Simulation summary

According to r²SCAN, H interstitial in amorphous InGaZnO$_4$ (cooling rate 270 K/ps) (q = +1, hydroxyl, r(O–Zn) = 2.04 Å, r(O–In) = 2.22 Å, r(H···O) = 2.1 Å for the next-nearest O) (remark: a learned potential made the glass; this method's wavenumbers just missed their lab check) has a harmonic O–H bond-stretching wavenumber of 3621 cm-1, a r(O–H) of 0.972 Å and a net Bader charge of H of 0.57 e.